Simulation summary

Within r²SCAN+rVV10, Cl2 adsorbed on bare monoclinic ZrO2(-111) (coverage 0.75 per nm², intact) (remark: at best metastable, as a reacted form is lower in r2SCAN+rVV10) is found to have a shortest bond from adsorbate Cl to surface Zr of 2.68 Å and a maximum change in Cl–Cl bond length upon adsorption of 0.081 Å.